Computed values

substrate-free ZrO2 film 6 cation layers thick, cut parallel to the (-111) plane of the monoclinic P21/c crystal, 1 substitutional Sr (Zr site, second cation layer) and 1 V_O per 44 Å² supercell, clean slab by r²SCAN+rVV10 (remark: not checked against measurements; includes a move of the O vacancy to the surface) -> ΔE_sol (host + rock-salt SrO → doped host + monoclinic ZrO2) 0.740 eV per Sr, ΔE_vac(doped) − ΔE_vac(undoped) with ΔE_vac taken as dopant-side face minus far face -0.61 eV
HCOOH* → HCO* + OH* on C2H5/Ru(10-15) (C2H5 precoverage = 5.9 nm⁻²), in-plane cell area 1.35 nm² by r²SCAN+rVV10//rev-vdW-DF2 (remark: the same calculation in rev-vdW-DF2 missed its lab check on clean surfaces' barriers; the layer has a lower arrangement that the search missed; the barrier may be too high, as the path starts above the reactants' lowest state; the layer rearranges into a higher form than its reference, and a lower one may exist; the search may have missed a lower arrangement of the layer) -> TS energy shift, covered minus clean surface, gas-referenced 1.11 eV
aminated monoclinic HfO2(001) (bridging NH2: 3.8 nm⁻², bridging OH: 3.8 nm⁻²), C atom (bonded to O and 2 C; one of 2 alike) of intact adsorbed acetylacetone (enol), coverage 0.95 × 10¹⁴ cm⁻² by r²SCAN+rVV10 (remark: the surface is metastable, as it has a lower form; at best metastable, as a reacted form is lower) -> C-O bond distance 1.32 Å, min. C-C bond distance 1.37 Å, length of the longest carbon–carbon bond 1.48 Å, Δz above the uppermost heavy atom of the adsorbate-free surface 2.7 Å
zinc-blende SiGe (No. 216), Pt dopant on a Si site (Pt(Si)), an ordered alloy, charge +1, spin 1/2, about C3v symmetry, nucleus: Ge with 3 Si at 2.39 to 2.40 Å and 1 Pt at 2.42 Å, 2.42 Å from the atom with the most spin by DD-PBE0 on HSE06 geometries (remark: sensitive to the k-mesh; the isotropic part lacks core polarization) -> isotropic component of the germanium-73 hyperfine tensor -31.1 MHz, anisotropic ⁷³Ge hyperfine coupling constant b (A∥ = a + 2b) -10.1 MHz
gas-phase ligand-exchange product complex for Co(acac)2 + SiCl4 → Co(acac)Cl + SiCl3OC(CH3)(CHC(CH3)(O)), quartet; acac: acetylacetonate by ωB97M-V//ωB97X-D3(BJ) (remark: not checked against measurements) -> H(298 K) − ΣH(free reactants, 298 K) -36.7 kJ mol⁻¹
interstitial O in the HfO2/Si(001) interface region, 0.9 Å into the Si from interface 2 (lower Si(001) face against HfO2), q=0 bonding 2 Si, q=-2 bonding 2 Si by HSE06 (remark: one site in one model; its rebonding leaves an atom further out short of a bond) -> M_tot (spin) for charge state -1 1 μB, shortest interatomic distance from the O atom to a bonded neighbour, Si, charge state -1 1.700 Å, q_IAO(O), charge state -1 -0.95 e, Hirshfeld spin population of the most spin-polarized atom, Si, charge state -1 0.27 μB
bare tetragonal SrTiO3(001), TiO2-ended, recoil ejection of O from the surface, kick along the outward normal to the O atom, which has 2 O-Sr and 2 O-Ti bonds to the surface and is outermost, 1.21 nm² cell at 0 K, one trajectory after a recoil of 10.23 eV by r²SCAN molecular dynamics -> restoring force on O at 4.9 fs 2.30 eV/Å, restoring force on O at 10.1 fs 4.30 eV/Å, restoring force on O at 15.01 fs 4.76 eV/Å, restoring force on O at 22.09 fs 2.54 eV/Å, restoring force on O at 30.63 fs 2.19 eV/Å, restoring force on O at 41.09 fs 1.60 eV/Å
reaction Zr(CH3)2Cp2* → Zr(cyclo[CCHCHCHCH])(CH3)2(Cp)* + H* on Si-terminated ZrSi2(021) (axes c < a < b) by optB88-vdW//rev-vdW-DF2 (remark: the same calculation in rev-vdW-DF2 missed its lab check; a lower path, on which other bonds change too, may exist) -> forward activation barrier from the adsorbed reactant 1.19 eV, apparent activation energy relative to the gas-phase reactant -0.09 eV
near-interface Si vacancy in SiO2/Si0.75Ge0.25(110) with the Si0.75Ge0.25 strained to match Si, 8.7 Å into the Si0.75Ge0.25 from interface 1, site bonded to 4 Si by HISS (remark: one site in one model; a nearby site is lower; a lower state of another sort isn't counted; not converged with the cell's size; the same calculation in HSE06 missed its lab check) -> defect transition level (+1/0) above EV of Si0.75Ge0.25 0.00 eV
H-covered Ge(110) with one adatom bound to each topmost Ge, etch step (*Ge)(*GeH)GeF2 + F2(g) → (*GeH)GeF3 + *GeF (F2 breaking the Ge-Ge back bond; once the site has reacted with 1 HF), simulation cell of 1.36 nm² by RPBE//r²SCAN+rVV10 (remark: not checked against measurements) -> E_rxn (product minus isolated reactants) -6.26 eV
MoC (No. 187), La dopant on a Mo site (La(Mo)), element-rich limits at μi = μi(pure element) or where a vacancy formation energy reaches zero, other compounds neglected by optB86b-vdW on r²SCAN geometries (remark: not checked against measurements) -> heat of solution of bulk lanthanum at the Mo-rich limit 5.86 eV, heat of solution of bulk lanthanum at the C-rich limit 5.41 eV
6-atom Mg nanocluster on the Si(100)-(2×1) surface whose dimer atoms are each terminated by one H by r²SCAN+rVV10 (remark: this method missed its lab check; reactions weren't searched for, so a lower one may exist) -> energy of the surface-bond-breaking configuration relative to the lowest-energy intact configuration -0.85 eV